1. amorphous In-Ga-Zn-O (In:Ga:Zn = 3:2:1), O atom (bonded to 1 In and 2 Ga; 2.65 Å from the defect) at an O vacancy holding one H (charge -1; as H on metal; the missing O was bonded to 2 In and 2 Ga; nearest metals Ga at 1.6 Å, Ga at 1.7 Å, In at 2.5 Å, In at 2.9 Å and In at 3.5 Å): HSE06 on r2SCAN geometries (remark: such values missed their lab check; a learned potential made the glass; metals trap two of the electrons, and in HSE06 such forms are almost never as stable as charge +1; includes a lasting rearrangement of the glass) quadrupole coupling C_Q of ¹⁷O 5.80 MHz
2. amorphous In-Ga-Zn oxide (In:Ga:Zn = 3:1:1), In atom (neighbours O at 2.05, 2.08, 2.09 and 2.22 Å; H at 2.02 Å; nearest metal Zn at 3.15 Å; 2.02 Å from the defect) at an O vacancy holding one H (charge +1; as H on metal; the missing O was bonded to 4 In; nearest metals In at 2.1 Å, In at 2.3 Å, In at 2.3 Å, In at 2.5 Å and In at 3.1 Å): HSE06 on r2SCAN geometries (remark: such values missed their lab check, which had only other elements; a learned potential made the glass) quadrupole coupling C_Q of ¹¹⁵In -218 MHz, field-gradient asymmetry η 0.33
3. GaN in the flat-layer P6_3/mmc-type hexagonal structure (planarity imposed), with Li on 4.17% and Ta on 4.17% of cation sites, stress-free, one quasi-random Ga44Li2Ta2N48 cell: HSE06 on r2SCAN+rVV10 geometries (remark: not checked against measurements) highest filled level relative to the wurtzite phase's (aligned at the anions) 0.46 eV, lowest empty level relative to the wurtzite phase's (aligned at the anions) 0.00 eV
4. amorphous In-Ga-Zn oxide (In:Ga:Zn = 1:3:6), O atom (of a hydroxyl; neighbours Zn at 1.99 Å (which has 4 O), Zn at 2.01 Å (4 O), Zn at 2.04 Å (4 O); H at 0.971 Å; 0.97 Å from the defect) at interstitial H (charge +1; as a hydroxyl; nearest metals Zn at 2.5 Å, Zn at 2.5 Å, Zn at 2.6 Å, Ga at 3.1 Å and In at 3.6 Å): LAK ΔSCF on r2SCAN geometries (remark: a learned potential made the glass; includes a lasting rearrangement of the glass; without the cell's charged background, about 0.2 eV higher per unit of positive charge) core-level O 1s binding-energy shift (relative to its element's mean in the defect-free film) 2.16 eV
5. bare tetragonal SrTiO3(001), SrO-ended, ordered monolayer of the sulfonic acid C6H6O3S (R-SO3H → RSO3* + H*, R = phenyl, H* on a surface anion), 2.2 molecules per nm², 2 per cell: rev-vdW-DF2 (remark: this kind of calculation missed its lab check; such tilts were far too large) mean tilt of the tails from the surface normal 45 degrees
6. orthorhombic Hf0.5Zr0.5O2 between TiN(111) electrodes with 5.6 more O per nm², O atom (bonded to 2 Hf at 2.12 to 2.23 Å and 2 Zr at 2.14 to 2.18 Å; 2.8 Å from the defect's centre; 4.2 Å into the orthorhombic Hf0.5Zr0.5O2 from the electrode's outer plane that the polarization points towards) at interstitial N (1.5 Å outside the electrode's outer plane that the polarization points towards) in a stack: r²SCAN (remark: one small model of the interface; the oxide has a head-to-head domain wall; includes a wider rearrangement of the stack) Bader charge of O (ground state) -1.35 e
7. amorphous InZnO_x (In/Zn = 1/2), In atom (neighbours O at 2.04, 2.09, 2.14, 2.23 and 2.26 Å; nearest metal Zn at 3.03 Å; 3.67 Å from the defect) at an O vacancy with one H 2.4 Å away (charge 0; as H on metal; the missing O was bonded to 2 In and 1 Zn; the metals nearest to the vacant site are In at 1.8 Å, Zn at 1.8 Å, In at 2.4 Å, In at 3.1 Å and Zn at 3.7 Å): HSE06 on r2SCAN geometries (remark: not checked against measurements; a learned potential made the glass; this method's Ga and In couplings were 30 to 70% too small in two measured radicals; the isotropic part lacks core polarization; this form is never the stable one in HSE06) isotropic ¹¹⁵In hyperfine coupling 26.4 MHz, principal ¹¹⁵In hyperfine value (smallest in size) 24.7 MHz, principal ¹¹⁵In hyperfine value (middle in size) 25.3 MHz, principal ¹¹⁵In hyperfine value (largest in size) 29.2 MHz
8. HfO2(-111) (monoclinic, hydroxylated, 2.3 terminal OH nm⁻² + 2.3 bridging OH nm⁻²), C atom (in C2H6ClSi; bonded to 3 H and Si; one of 2 alike) of reacted SiMe2Cl2 (split into C2H6ClSi (on Hf and O) and Cl (on Hf)), coverage 0.76 per nm²: r2SCAN+rVV10 (remark: other products may be lower) bond length C-H 1.09 Å, bond length C-Si 1.84 Å, height above the adsorbate-free surface's top heavy atom 2.7 Å
9. hexagonal WC (P-6m2), Fe diffusion via vacancies, on W's site, paired with a vacancy of W: optB86b-vdW on r2SCAN geometries (remark: the same calculation in r2SCAN missed its lab check) activation energy of diffusion at a fixed vacancy concentration 3.50 eV
10. hexagonal wurtzite Zn0.67Mg0.33O having Na on 8.33% of its cation sites and compensating vacancies on 4.17% of its O sites, stress-free, one quasi-random Zn28Mg16Na4O46 cell: LDA (remark: not checked against measurements) longitudinal sound speed along c at open circuit 6.40 km/s
11. hydroxylated α-cristobalite SiO2(101) (single silanols, 4.9 OH/nm²), C atom (in C13H17HfO4; bonded to H, 2 C and Hf; C-C 1.48 to 1.54 Å, C-Hf 2.29 Å) of the adsorbed product of the step O-Hf(MeCp)2(OMe)* + O3 → O-Hf(MeCp)(OMe)(MeCpO3)* (earlier: Hf(MeCp)2Me(OMe) binds at O-H and loses Me as CH4), coverage 0.61 per nm²: HSE06 ΔSCF on r2SCAN+rVV10 geometries (remark: not checked against measurements; the product may have lower forms) core-level C 1s binding-energy shift (relative to C bonded to H, 2 C and Hf in gaseous Hf(MeCp)2Me(OMe), a mean over 4 such atoms) -0.55 eV
12. W/o-ZrO2/W stack in short circuit ((001)-oriented Pca2_1 film, (110)-oriented metal), 8 cation planes thick, bcc W strained to fit the film, abrupt single-domain model, polarization counted from cubic fluorite, with 1/2 O removed and 1/2 F added for each outermost cation at its top interface, polarized away from the top interface: r2SCAN+rVV10 (remark: not checked against measurements) out-of-plane electric field in the film (negative if it opposes the polarization) 2.9 MV/cm
13. fluorinated bixbyite In2O3(111), with 3.4 bridging F per nm², recoil ejection of InF from the surface, kick along the outward normal to the group InF as a whole with ligands that it shared with its neighbours, which has 3 In-O, 2 In-F and 2 F-In bonds to the surface and whose In lies 1.50 Å below the highest atom, 1.78 nm² cell at 0 K: PBEsol on r2SCAN geometries (remark: not checked against measurements) frozen-atom removal energy (to take neutral InF far away with every atom frozen) 9.56 eV
14. a shorted capacitor of polar (Pca21) Hf0.5Zr0.5O2 (001) between N-ended TiN(111) electrodes, 8 cation planes thick, ordered alloy, rock-salt TiN strained to fit the film, abrupt single-domain model, polarization counted from cubic fluorite, at the interface that the polarization points toward: r2SCAN+rVV10 (remark: not checked against measurements; an electrode reconstructed; the film reconstructed here) areal density of contacts from the film's Hf to the electrode's Ti 11.4 per nm², shortest length of contacts from the film's Hf to the electrode's Ti 3.23 Å, mean length of contacts from the film's Hf to the electrode's Ti 3.54 Å
15. gaseous Ti(C5Me5)H3, name: trihydrido(pentamethylcyclopentadienyl)titanium: B2GP-PLYP-D3(BJ)//ωB97X-D3(BJ) (remark: not checked against measurements) vertical ionization energy 8.53 eV, adiabatic ionization energy (the cation is rearranged) 7.33 eV, vertical electron affinity 0.32 eV, adiabatic electron affinity 0.78 eV, anion vertical detachment energy 0.99 eV
16. C dangling bond (backed by three Si, a C adatom over a second-layer C) with added SH near the interface of SiO2 on the polar faces of 4H-SiC, 0.4 Å into the amorphous SiO2 from interface 1, the Si face, (0001), of 4H-SiC against SiO2: HSE06 (remark: one site in one model; the passivant also bonds to other atoms; the defect moves or rebonds away from this site) net spin moment (charge state +1) 1 μB, largest Hirshfeld spin of one atom, on C (charge state +1) 0.63 μB